{"compound": "La3MgIn2", "space_group": "P4/mmm", "method": "r2SCAN", "magnitude of e²qQ/h at the In site [MHz]": 112, "highest NQR transition frequency for In [MHz]": 18.6}
{"compound": "TiCoCu", "space_group": "I4mm", "method": "r2SCAN", "calculated band-gap energy [eV]": 0.00}
{"compound": "VNiRh2", "space_group": "P4/mmm", "method": "r2SCAN", "interband part of Im ε(ω) at a photon energy of 3 eV": 25, "interband part of Im ε(ω) at a photon energy of 5 eV": 6.5}
{"compound": "Fr3NpCl6", "space_group": "C2/m", "method": "r2SCAN+rVV10", "average volume per atom [Å³/atom]": 39.5}
{"compound": "Y2NiGa", "space_group": "P21/m", "method": "r2SCAN", "magnitude of e²qQ/h at the Ga site [MHz]": 25.2, "highest NQR transition frequency for Ga [MHz]": 12.7}
{"compound": "KNa2CeCl8", "space_group": "P2/m", "method": "r2SCAN+rVV10 shifted to the HSE06 gap", "n_∞": 2.11, "ε_inf": 4.46, "zero-frequency electronic birefringence Δn(0)": 0.981, "birefringence at 589 nm": 0.475, "absorption threshold for vertical transitions at α = 1 μm⁻¹ [eV]": 1.82, "calculated offset of the absorption onset above the band gap [eV]": 0.00}
{"compound": "Na5AuSb2", "space_group": "R-3m", "method": "r2SCAN+rVV10", "hole effective mass in the ab plane [m_e]": 0.67, "hole eff. mass (c direction) [m_e]": 0.81}
{"compound": "CaLa2Rh", "space_group": "R-3m", "method": "r2SCAN", "E_f [eV per atom]": -0.42}
{"compound": "Mn2CrS6", "space_group": "C2/m", "method": "r2SCAN+rVV10", "C44 [GPa]": 29.4, "C55 [GPa]": 27.0, "C66 [GPa]": 21.9, "C15 [GPa]": 17.1, "C25 [GPa]": 2.5, "C35 [GPa]": 24.1}
{"compound": "Nb2Ru2SbAs", "space_group": "Pm", "method": "r2SCAN", "shortest Nb–Ru distance [angstrom]": 2.53, "shortest Ru–As distance [angstrom]": 2.57, "shortest Ru–Sb distance [angstrom]": 2.63}
{"compound": "GaSi3C3N", "space_group": "Pm", "method": "r2SCAN", "mean Bader basin volume V_Bader of Ga [Å3]": 9.6, "mean Bader basin volume V_Bader of Si [Å3]": 4.1, "mean Bader basin volume V_Bader of C [Å3]": 16.2, "mean Bader basin volume V_Bader of N [Å3]": 13.4}
{"compound": "Tl5Cu14Se10", "space_group": "C2/m", "method": "r2SCAN", "DOS at the Fermi level [per eV per atom]": 0.28}